Calculated properties

[HSE06 on r2SCAN geometries] a-InGaZnO₄ at a low density of 5.53 g/cm³, O atom (neighbours Ga at 1.82 Å (which has 4 O), In at 2.13 Å (3 O), In at 2.20 Å (6 O); 2.95 Å from the defect) at an O vacancy with one H 2.7 Å away (charge -1; as H on metal; the missing O was bonded to 2 In and 1 Zn; the metals nearest to the vacant site are Zn at 1.7 Å, In at 1.7 Å, In at 2.3 Å, Zn at 3.2 Å and In at 3.3 Å) (remark: such values missed their lab check; a learned potential made the glass; metals trap two of the electrons, and in HSE06 such forms are almost never as stable as charge +1): ¹⁷O NMR quadrupolar coupling parameter C_Q = 5.83 MHz, EFG asymmetry parameter η = 0.32
[HSE06 on r2SCAN geometries] amorphous indium-gallium oxide (3:1 In:Ga), O atom (bonded to 2 In and 1 Ga; 2.78 Å from the defect) at an O vacancy (charge 0; the missing O was bonded to 2 In and 1 Ga; nearest metals In at 1.9 Å, In at 2.1 Å, Ga at 2.1 Å, In at 3.4 Å and In at 3.5 Å) (remark: such values missed their lab check; a learned potential made the glass; it may ionize in a larger cell): ¹⁷O NMR quadrupolar coupling parameter C_Q = 6.11 MHz
[r2SCAN] amorphous Ga-Zn oxide (Ga:Zn = 1:1), O atom (bonded to 4 Zn; 3.13 Å from the defect) at an O vacancy (charge +2; the missing O was bonded to 2 Ga and 2 Zn; nearest metals Ga at 1.9 Å, Zn at 2.2 Å, Zn at 2.3 Å, Ga at 3.3 Å and Zn at 3.6 Å) (remark: such values missed their lab check; a learned potential made the glass; includes a lasting rearrangement of the glass): ¹⁷O NMR quadrupolar coupling parameter C_Q = -1.42 MHz, EFG asymmetry parameter η = 0.63
[LAK on r2SCAN geometries] amorphous indium-zinc oxide (1:5 In:Zn), O atom (bonded to 1 In and 3 Zn at 1.98 to 2.28 Å), quenched sample no. 6, free of defects (remark: such values missed their lab check; a learned potential made the glass; the sign means little, as η is near 1): ¹⁷O NMR quadrupolar coupling parameter C_Q = 2.63 MHz
[LAK on r2SCAN geometries] amorphous indium-zinc oxide (1:3 In:Zn), O atom (bonded to 4 Zn at 1.93 to 2.07 Å) (the higher in coupling of 2 such), quenched sample no. 5, free of defects (remark: such values missed their lab check; a learned potential made the glass): ¹⁷O NMR quadrupolar coupling parameter C_Q = 1.89 MHz
[LAK on r2SCAN geometries] amorphous In-Ga-Zn oxide (In:Ga:Zn = 3:1:2), O atom (bonded to 3 In and 1 Zn; 3.87 Å from the defect) at interstitial H (charge -1; as a hydroxyl; nearest metals Ga at 2.4 Å, Ga at 2.5 Å, In at 2.6 Å, In at 2.7 Å and Zn at 3.2 Å) (remark: such values missed their lab check; a learned potential made the glass; it may ionize in a larger cell; metals trap two of the electrons, and in HSE06 such forms are almost never as stable as charge +1): ¹⁷O NMR quadrupolar coupling parameter C_Q = 1.63 MHz
[r2SCAN] amorphous indium-zinc oxide (1:2 In:Zn), O atom (bonded to 3 In and 1 Zn; 3.19 Å from the defect) at an O vacancy (charge 0; the missing O was bonded to 1 In and 3 Zn; nearest metals Zn at 1.6 Å, In at 1.6 Å, Zn at 2.2 Å, Zn at 2.8 Å and In at 3.3 Å) (remark: such values missed their lab check; a learned potential made the glass; it may ionize in a larger cell; the sign means little, as η is near 1): ¹⁷O NMR quadrupolar coupling parameter C_Q = 2.35 MHz, EFG asymmetry parameter η = 1
[r2SCAN with semicore states] amorphous oxide with a metal composition of In:Ga:Zn = 2:1:2, O atom (bonded to 3 In and 1 Zn at 1.94 to 2.28 Å), quenched sample no. 6, free of defects (remark: such values missed their lab check; a learned potential made the glass): ¹⁷O NMR quadrupolar coupling parameter C_Q = -2.25 MHz